Calculated properties

With HSE06@PBE, we obtain for an I substitutional on Cl in ordered Na3OBr0.5Cl0.5 (Fm-3m, No. 225) (1 in 4) a calculated max. energy gap near E_F of 3.657 eV and a calculated E_gap (HOMO-LUMO) of 3.657 eV.